First-principles data

0.25 ML O(hcp)/Ru(0001)-(2×2), C atom (bonded to 2 O and C) of intact adsorbed acetic acid, coverage 0.99 per nm²; r²SCAN ΔSCF on r²SCAN+rVV10 geometries (remark: not checked against measurements); core-level C 1s binding-energy shift (relative to C bonded to 2 O and C in gaseous AcOH, after adding the adsorbate-free surface's work function) -2.36 eV; initial-state part of the C 1s shift (relative to C bonded to 2 O and C in gaseous AcOH, after adding the adsorbate-free surface's work function) 1.58 eV; final-state (screening) part of the C 1s shift (relative to C bonded to 2 O and C in gaseous AcOH, after adding the adsorbate-free surface's work function) -3.94 eV
two-atom system of uncharged H and Al in free space, lowest electronic state found, positive if the Al end is positive; scalar-relativistic r²SCAN; dipole moment (0.05 Å apart) -0.03 D; dipole moment (0.07 Å apart) -0.03 D; dipole moment (0.1 Å apart) -0.04 D; dipole moment (0.125 Å apart) -0.06 D; dipole moment (0.15 Å apart) -0.09 D; dipole moment (0.2 Å apart) -0.13 D
amorphous mixed oxide of indium, gallium and zinc in the atomic proportions 1:3:6, Ga atom (neighbours O at 1.83, 1.83 and 1.90 Å; nearest metal Zn at 2.79 Å; 1.55 Å from the defect) with the most spin in its sphere at an O vacancy (charge +1; the missing O was bonded to 1 Ga and 3 Zn; nearest metals Ga at 1.6 Å, Zn at 2.0 Å, Zn at 2.0 Å, Zn at 2.6 Å and Zn at 3.5 Å); HSE06 on r²SCAN geometries (remark: a learned potential made the glass; this form is never the stable one in HSE06); net s spin on the atom (in its PAW sphere) 0.091 electrons; net p spin on the atom (in its PAW sphere) 0.117 electrons; net d spin on the atom (in its PAW sphere) 0.010 electrons
amorphous Si3N4 with 4.3 NH2 and 4.3 NH per nm², etch step (*N)3Si(NH2) + HF(g) + H2O(g) → (*N)3SiF + H2O(g) + NH3(g) (HF replacing NH2, with H2O as the proton's relay), at the Si that starts bonded to N at 1.72, N at 1.75, N at 1.77 and N at 1.77 Å, whose 1.72 Å bond breaks, 1.16 nm² cell; r²SCAN+rVV10 (remark: not checked against measurements; one patch of a glass that a learned potential made; one site of one small amorphous model; the surface is metastable, as it has a lower form); co-adsorption energy of both molecules before reaction (negative if bound) -1.69 eV
amorphous Ga-Zn oxide (Ga:Zn = 1:2), hydroxyl's O at interstitial H (charge +1); LAK on r²SCAN geometries (remark: such values missed their lab check; a learned potential made the glass; most sites include a lasting rearrangement of the glass); size of the quadrupole coupling C_Q of ¹⁷O (mean over 8 sites) 6.03 MHz; size of the quadrupole coupling C_Q of ¹⁷O (lowest of 8 sites) 4.82 MHz; size of the quadrupole coupling C_Q of ¹⁷O (highest of 8 sites) 6.79 MHz; scatter (1σ) of the size of the quadrupole coupling C_Q of ¹⁷O (over 8 sites) 0.70 MHz
polar orthorhombic (Pca21) Hf₀.₅Zr₀.₅O₂ with Ca on 3.12% of the cation sites and compensating vacancies on 1.56% of the O sites, (001) film at +1% biaxial strain, one quasi-random Zr16Hf15CaO63 cell, uniform polarization reversal with the polar and spacer layers swapping roles; HSE06 on r²SCAN+rVV10 geometries (remark: not checked against measurements; may be too low, as this method's own top may lie elsewhere); switching barrier 16.0 meV per formula unit
initially unpassivated RuAl(110) with fluorine adsorbed to an areal density of 16.0 atoms/nm², 1.00 nm² cell; r²SCAN+rVV10 (remark: a rebuilt layer, which a real surface needn't reach; from a provisional projection; r2SCAN+rVV10's magnetism here may be an artefact); mean ICOHP of the intact back bonds to Al before the modification (surface Ru bonded to 1 F of the added atoms) -1.68 eV; mean ICOHP of the intact back bonds to Al after the modification (surface Ru bonded to 1 F of the added atoms) -1.27 eV
amorphous In-Zn oxide (In:Zn = 1:1), Zn atom (bonded to 4 O; 3.51 Å from the defect) at interstitial H (charge -1; as H on metal; nearest metals Zn at 1.7 Å, In at 1.8 Å, In at 3.1 Å, Zn at 3.1 Å and In at 3.3 Å); LAK on r²SCAN geometries (remark: such values missed their lab check; a learned potential made the glass; usually not the lowest form at this charge; includes a lasting rearrangement of the glass); quadrupole coupling C_Q of ⁶⁷Zn -22.3 MHz
the gas-phase dissociation c-Si6H12 → H11Si6 (SMILES [SiH]1[SiH2][SiH2][SiH2][SiH2][SiH2]1) + H, parent molecule: cyclohexasilane; CCSD(T)//ωB97X-D3(BJ) (remark: not checked against measurements); bond dissociation energy at 0 K 3.61 eV
amorphous InGaZnO4 of low density (4.75 g/cm³), O atom (bonded to 1 In, 1 Ga and 1 Zn; 3.34 Å from the defect) at interstitial H (charge -1; as a hydroxyl; nearest metals In at 2.7 Å, In at 2.8 Å, In at 2.8 Å, Ga at 2.8 Å and Ga at 2.9 Å); HSE06 on r²SCAN geometries (remark: such values missed their lab check; a learned potential made the glass; it may ionize in a larger cell; metals trap two of the electrons, and in HSE06 such forms are almost never as stable as charge +1; includes a lasting rearrangement of the glass); quadrupole coupling C_Q of ¹⁷O 3.16 MHz
4-layer WSe₂ slab with the stacking sequence AbA BcB AbA BcB, sites lettered from the bottom, anions in capitals, in an applied vertical field D/ε0, positive upward, atoms held fixed; DFT (LDA) (remark: not checked against measurements); out-of-plane electronic polarizability per area over ε0 (slope of the potential step against the field) 22.51 Å
the gas-phase dissociation Sn(NH2)⁻ → Sn⁻ + NH2; ωB97M-V//ωB97X-D3(BJ) (remark: not checked against measurements); dissociation energy at 0 K 2.43 eV
two-atom system of uncharged Os and Bi in free space, lowest electronic state found, spin-unrestricted; scalar-relativistic r²SCAN; expectation value of S² (1 Å apart) 0.76; expectation value of S² (1.1 Å apart) 0.76; expectation value of S² (1.2 Å apart) 0.76; expectation value of S² (1.3 Å apart) 0.76; expectation value of S² (1.4 Å apart) 0.76; expectation value of S² (1.5 Å apart) 0.76
bulk ZnCl2 (Pna21), etch reaction ZnCl2(s) + H(Me2amd)(g) → ZnCl(Me2amd)(g) + HCl(g) (Me2amd = N,N'-dimethylacetamidinate); RPBE//r²SCAN+rVV10 (remark: only r2SCAN+rVV10 has a lab check's verdict); overall reaction energy per atom removed 1.07 eV
InAl₇N₈ (Cm), Ge replacing Al (Ge_Al), an ordered alloy, on the 4b site with 4 N neighbours at a mean 1.89 Å; DFT-r2SCAN (remark: this charge state isn't settled); distance from the Ge atom to its nearest neighbour, N (charge 0) 1.95 Å; displacement of the Ge atom from the lattice site (charge 0) 0.20 Å
aqueous-phase [TiO(CHO₂)(OH)(H₂O)₃], octahedral, singlet, ligand bound by 1 carboxyl O; ligand, in any protonation state: formate; B3LYP-D4/C-PCM with 12 explicit outer waters; mean bond length from Ti to the ligand's carboxyl O 2.029 Å; mean bond length from Ti to oxo 1.666 Å; mean bond length from Ti to hydroxide 1.866 Å; mean bond length from Ti to water 2.273 Å; number of hydrogen bonds donated to the outer waters 6; number of hydrogen bonds accepted from the outer waters 5